Simulation summary

| compound | space group | case | functional | remark | ΔE_sub [eV] |
|---|---|---|---|---|---|
| ordered Si₀.₃₇₅Ge₀.₆₂₅ | P4̄3m | Al(Si), 1 out of 12 | GGA-PBE | - | 0.20 |
| C1 Si1 | I4̄m2 | In(Si), doped at 1 in 16, biaxially strained by +0.5% in the (001) plane | GGA-PBE | - | 4.19 |
| Cu1 O1 | P6₃mc | N(O), 1 out of 18 | GGA-PBEsol | - | 2.39 |
| C1 Si3 | R3m | As(Si) (next to 3 C), 1 out of 21 | SCAN | doubtful: it includes the strain energy of another functional's geometry | 1.07 |
| HfZr5N6 | Pmmm | C substituting for N (site 4 of 4), 1 in 12 | AM05 | doubtful: it includes the strain energy of another functional's geometry | 2.00 |
| Cd1 Ni1 O6 Ti2 | R3 | Ag(Cd), 1 out of 4 | PW91 | doubtful: it includes the strain energy of another functional's geometry | 2.69 |
| Ir1 O4 Pt1 | Cmmm | F(O) (next to 1 Ir and 2 Pt), 1 out of 16 | GGA-PBEsol | - | 0.33 |
| ZnHgSSe | Pmm2 | Al substituting for Hg, 1 in 8 | GGA-PBEsol | - | -0.99 |
| Ge3Si5 | Pm | Ga substituting for Si (site 5 of 5), 1 in 20 | GGA-PBE | - | 0.44 |
| Li2Mg3As2Se | P4/mmm | Bi substituting for Se, 1 in 4 | PBE+D3(BJ) | doubtful: it includes the strain energy of another functional's geometry | 3.50 |
| SnGe2Se2Te | P3m1 | Ga substituting for Sn, 1 in 4 | MACE-MPA-0 (machine-learned potential) | - | 0.14 |
| cubic BaSnO₃ | - | F(O), 1 out of 24 | DFT-LDA | - | -0.23 |